interstitial O close to the interface of Al₂O₃ on the Ga-terminated (001) surface of GaAs, 1.4 Å into the amorphous Al2O3 from interface 2, the lower cation-terminated (001) face of GaAs against Al2O3, bonded to 1 Al + 1 O at charge 0, bonded to 1 Al + 1 Ga at charge -2 by HSE06 (remark: one site in one model; shallow levels aren't counted) → stable charge state for EF from EV to EC in GaAs -2 e